[LAK on r²SCAN geometries] amorphous In-Ga-Zn-O (In:Ga:Zn = 1:3:6), Ga atom (bonded to 5 O at 1.82 to 2.06 Å), defect-free, quenched sample 4 (remark: such values missed their lab check; a learned potential made the glass): ⁷¹Ga NMR quadrupolar coupling parameter C_Q = -11.1 MHz
[DFT-r2SCAN] wurtzite AlN co-doped with Ga (8.33% of cation sites) and La (8.33% of cation sites), stress-free, one quasi-random Al40Ga4La4N48 cell, single domain (remark: not checked against measurements): C11 = 333 GPa, C12 = 133 GPa, C13 = 106 GPa, C33 = 333 GPa, C44 = 92 GPa
[r²SCAN+rVV10 with HSE06 band edges] As2Se3 in C2/m, Ge on As's site, on the 4i site with 6 Se neighbours at a mean 2.68 Å, with the pure elements as reservoirs (remark: not checked against measurements): formation energy (E_F = E_g/2) = 0.01 eV, favoured charge state with the Fermi energy at the middle of the band gap = -1 e
[r²SCAN + T-matrix and Boltzmann transport] ZnInGaO4 in R3m, Mg(In), ordered model, charge +1, no free-carrier scattering, 1e20 defects/cm³ (remark: this method missed its lab check on dopants that give free carriers; the defect's scattering is probably a little low; the real, disordered material conducts heat much less well): average rate of phonon scattering by defects at 0.5 THz from bond-stiffness changes alone = 0.078 ns⁻¹, average rate of phonon scattering by defects at 1 THz from bond-stiffness changes alone = 1.2 ns⁻¹, average rate of phonon scattering by defects at 1.5 THz from bond-stiffness changes alone = 8.0 ns⁻¹, average rate of phonon scattering by defects at 2 THz from bond-stiffness changes alone = 23 ns⁻¹, average rate of phonon scattering by defects at 3 THz from bond-stiffness changes alone = 61 ns⁻¹, average rate of phonon scattering by defects at 4 THz from bond-stiffness changes alone = 93 ns⁻¹
[DFT (LDA)] wurtzite AlN co-doped with Li (16.7% of cation sites) and Ta (16.7% of cation sites), stress-free, one quasi-random Al32Li8Ta8N48 cell, single domain (remark: the same calculation in r2SCAN+rVV10 missed its lab check; uncertain, as one strain is very soft): piezoelectric coefficient d31 = -43.7 pm/V, piezoelectric coefficient d15 = -1.1 pm/V
[PBEsol ΔSCF on r²SCAN+rVV10 geometries] bare Rh(111), Se atom (bonded to 2 H, and to Rh of the surface) of intact adsorbed H2Se, coverage 1.01 per nm² (remark: not checked against measurements; at best metastable, as a reacted form is lower): ΔBE(Se 3d5/2) vs. Se bonded to 2 H in gas-phase H2Se, after adding the work function Φ of the adsorbate-free surface = -1.16 eV
[ωB97M-V/SMD//B3LYP-D4] aqueous-phase reaction of H2O2 with the titanium silicate model cluster Ti(OH)3–OSi(OH)3 that breaks the Ti–O bond but preserves the O–O bond, 3 further explicit waters, etchant at 1 mol/L, a path on which the metal first binds the new group (remark: this method missed its lab check; includes the metal's uptake of water; the metal may hold too few waters; forms with a further bridge, which can be much lower, were left out): Gibbs free energy of the reactant complex relative to the separated reactants at 25 °C = 10.7 kJ/mol, free energy of the Ti–O bond-forming transition state TS1 relative to the isolated reactants at 25 °C = 43.8 kJ/mol, free energy at 25 °C of the intermediate with the bond unbroken and a new non-aqua ligand on the metal centre, relative to the isolated reactants = 38.5 kJ/mol, Gibbs free energy of TS2 (Ti–O bond cleavage) relative to the separated reactants at 25 °C = 44.3 kJ/mol, G_rel of the product complex (25 °C, reference: infinitely separated reactants) = 2.5 kJ/mol
[RPBE//rev-vdW-DF2] Ru(CH2CHCHCH)(CO)3 adsorbed on Ru(0001) (remark: the same calculation in rev-vdW-DF2 missed its lab check): formation energy ΔE_f with respect to solid ruthenium and gaseous CH4, H2O and H2 = 9.37 eV
[HISS] an O vacancy with added H and F near the interface of amorphous Al2O3 on amorphous InGaZnO4, 0.7 Å into the amorphous InGaZnO4 from interface 2 (remark: one site in one model; not checked against measurements): binding energy (positive if bound) relative to a free H atom and a free F atom (charge +1 before and after) = 7.41 eV, binding energy (positive if bound) relative to a free H atom and a free F atom (charge 0 before and after) = 8.11 eV
[rev-vdW-DF2//r²SCAN+rVV10] α-cristobalite SiO2(101) with 4.9 Cl per nm², reaction Cl* + BuSH → SBu* + HCl (BuSH = butanethiol), 1.63 nm² cell (remark: not checked against measurements): reaction energy to the adsorbed products, relative to the separated reactants = -0.10 eV, E(separated products) − E(separated reactants) = 0.20 eV, by-product desorption energy = 0.31 eV
[r²SCAN+rVV10] β-Si3N4 (0001) with surface densities of 6.0 nm⁻² for NH2 and 6.0 nm⁻² for NH, C atom (in C5HF6O2, which has no bond to the surface; bonded to 3 F and C; one of 2 alike) of reacted hexafluoroacetylacetone (enol) (split into C5HF6O2 (with no bond to the surface) and H (on N)), coverage 0.67 per nm² (remark: other products may be lower): minimum C–F bond length = 1.34 Å, distance from C to its farthest bonded F neighbor = 1.36 Å, C-C bond distance = 1.55 Å, height h above the top non-H atom of the adsorbate-free slab = 3.4 Å
[rev-vdW-DF2//r²SCAN+rVV10] XeF2 on fluorinated β-phase Ga2O3(010) with terminal and bridging F densities of 2.9 and 8.7 nm⁻², coverage 0.73 per nm², intact (remark: not checked against measurements; the surface is metastable, as it has a lower form): adsorbate binding energy E_b (more negative = stronger binding) = -0.98 eV
[rev-vdW-DF2] cyclo[CCCH2CHCCCHCH]_ads → cyclo[CCCHCHCCCHCH]_ads + H_ads at the Al/Ir-terminated IrAl(110) surface (remark: this method missed its lab check): activation energy from the adsorbed reactant = 1.14 eV
[r²SCAN molecular dynamics] dimerized Si0.5Ge0.5(100) (2×1) with one Cl adsorbed on every dimer atom, one impact of a neutral 25 eV Ar atom, incident along the normal, on a line that passes 0.53 Å from Cl 2.0 Å above the top and 1.22 Å from Ge at the top, slab at 0 K, depths below the host's highest atom, negative above it (remark: one trajectory, not a mean): E_k(projectile) at t = 43.2 fs = 5.38 eV, E_k(projectile) at t = 55.9 fs = 5.06 eV, E_k(projectile) at t = 87.9 fs = 3.46 eV, E_k(projectile) at t = 118.9 fs = 3.59 eV, E_k(projectile) at t = 133.9 fs = 3.61 eV, E_k(projectile) at t = 163.9 fs = 3.65 eV
[RPBE//r²SCAN+rVV10] Mo(110) with a terrace F coverage of 3.6 nm⁻², etch step *MoO2 + *F → MoO2F(g) (the Mo is an adatom, and takes F from the terrace), 1.12 nm² cell (remark: not checked against measurements; a higher saddle may lie on the way): activation energy E_a = 0.98 eV, activation energy of the reverse reaction, measured from the adsorbed products = 0.26 eV
[ωB97M-V without VV10//ωB97X-D3(BJ)] gaseous GaCl3(PH3), name: trichloro(phosphine)gallium (remark: not checked against measurements): mean static electronic polarizability ⟨α⟩ = 14.6 Å^3